Simulation summary

According to HSE06@PBE, a 2D slab of ordered Sn0.25Ge0.75Se (isotropic in-plane strain of +0.8%) (remark: doubtful) has a CBM depth below vacuum of 3.13 eV.
According to r2SCAN, monoclinic Ni8PtMn3 (space group C2/m) has a net magnetic moment μ of 1.34 μB/atom.
According to PBE+D4, a 2D slab of lithium bromide (isotropic in-plane strain of +3.2%) has an E_vac − E_VBM of 7.18 eV.
According to rev-vdW-DF2, HfZrSnS6 (space group P3m1) has a hole conductivity effective mass (directional harmonic mean) of 0.666 m_0.
At the PET-OMat-S (machine-learned potential) level, rhombohedral Si2CrMo2N5 (space group R3m) (remark: not the ground state) shows a lowest optical phonon frequency at Γ (imaginary shown as negative) of -71.96 cm⁻¹.
At the GW (G0W0@PBE) level, anatase titanium(IV) oxide (space group I41/amd) (pressure: 6 GPa) shows a calculated smallest valence-to-conduction band gap at the same k-point of 4.001 eV. As measured, TiO2 (anatase, I41/amd) at ambient pressure has a smallest direct gap of 3.5 eV.
At the PBEsol level, rhombohedral Cu4GeP10 (space group R3m) shows a DOS near EF (about ±0.4 eV) of 0.106 states/eV per atom.
At the SevenNet-l3i5 (machine-learned potential) level, monoclinic CoK2I4 (space group P21/m) (biaxial ε∥ = +1.6%, (001) plane) shows an E_strained − E_unstrained of 0.726 meV atom⁻¹ and an average in-plane stress (tensile positive) of 0.167 GPa.
According to r2SCAN+D3(BJ), arsenolite (arsenious oxide) (space group Fd-3m) has a hole conductivity effective mass (directional harmonic mean) of 3.217 m_0.
At the B3LYP level, SnTe2O6 (space group Pa-3) shows a calculated electronic band gap of 5.26 eV.
According to AM05, trigonal lanthanum scandium oxide (space group P3m1) (remark: doubtful: it includes the strain energy of another functional's geometry) has a formation energy of -3.51 eV/atom.
At the PBE level, PbZnSSe (space group Pmm2) shows a volume of 26.6 Å^3/atom.
At the PET-MAD-S 1.6 (machine-learned potential) level, orthorhombic BeGeCTe (space group I212121) (remark: without LO-TO splitting) shows a top zone-centre optical mode of 608 cm⁻¹.
According to PBE, trigonal ScInCu2O4 (space group P-3m1) (biaxial ε∥ = +0.75%, (11-20) plane) has a perpendicular strain ε⊥ along the (11-20) normal of -0.654 %.
At the GFN1-xTB (tight binding) level, trigonal NbSi5C6 (space group P3m1) (remark: doubtful: the cell is unstable against strain in DFT) shows a single-crystal elastic constant C44 of 72.91 GPa.
According to GW (G0W0@PBE), InGaP2 (space group Pmn21) has a calculated smallest valence-to-conduction band gap at the same k-point of 1.426 eV. When Ga0.5In0.5P (alloy, F-43m) is measured, the band gap is 1.9 eV (298 K, direct, random alloy (disordered Ga/In)).
At the PBE level, body-centered cubic elemental lead shows a DOS near EF (about ±0.2 eV) of 0.609 states/eV per atom and a ⟨vF⟩ of 12.76 10⁵ m/s.
At the PBE level, tetragonal ordered Ga0.75Al0.25As (space group P-4m2) (+2% equibiaxial strain in (001), other strain components zero) shows an E_strained − E_unstrained of 8.113 meV atom⁻¹ and an average in-plane stress (tensile positive) of 2.627 GPa.
According to WC, monoclinic titanium orthosilicate (space group C2) (biaxial ε∥ = +0.5%, (001) plane) has an average in-plane stress (tensile positive) of 0.727 GPa.
According to CHGNet 0.3.0 (machine-learned potential), monoclinic NiPdGe2 (space group P21/m) (biaxial ε∥ = -1.5%, (010) plane) has a volume of 15.2 Å^3/atom.
At the PBE0@PBE level, hexagonal lanthanum sesquioxide (space group P-3m1) (remark: doubtful: the step to a band edge, which was taken from another method's bands, may not hold here) shows a calculated electronic band gap of 6.47 eV. Experimentally, La2O3 (P-3m1) has a band gap of 5.4 eV.
At the PBEsol level, tetragonal ordered Ga0.5Al0.5P0.25As0.75 (space group P-4m2) (biaxial ε∥ = +0.5%, (001) plane) shows a lowest optical phonon frequency at Γ (imaginary shown as negative) of 69.94 cm⁻¹.
At the PBE level, tetragonal Zr2SiN4 (space group I-42d) shows a hole conductivity effective mass (directional harmonic mean) of 1.091 m_0.
According to r2SCAN, MnPtNi (space group P3m1) (remark: not the ground state) has a DOS near EF (about ±0.2 eV) of 0.531 states/eV per atom, a ⟨vF⟩ of 5.447 10⁵ m/s, a DOS spin polarization near EF of -36.32 % and a largest on-site spin moment of 3.791 μB.